Computed values

Q: What does hybrid DFT (HSE06) give for W on Hf's site next to Y on Hf's site in monoclinic HfO2 (space group P21/c) (charge -1, spin 1, about C1 symmetry, nucleus: W with 7 O at 1.99 to 2.19 Å, part of the defect and with the most spin)?
A: The site spin magnetisation (Voronoi-cell integration) is 1.505 electrons, the PAW-sphere s spin population of the atom is 0.071 electrons, the l = 1 component of the spin population in the atom's PAW sphere is 0.006 electrons, the d-orbital spin population in the atom's PAW sphere is 1.430 electrons and the f-orbital spin population in the atom's PAW sphere is 0.001 electrons.

Task: estimate the r²SCAN on HSE06 geometries result for B on Si's site next to a vacancy of Si in 3C-SiC (space group F-43m) (3C polytype, charge -1, spin 1, about Cs symmetry, nucleus: Si with 4 C at 1.84 to 1.90 Å, 1.84 Å from the atom with the most spin) (remark: the ground state is unsure; may be spin-contaminated).
Answer: site spin magnetisation (Voronoi-cell integration) 0.005 electrons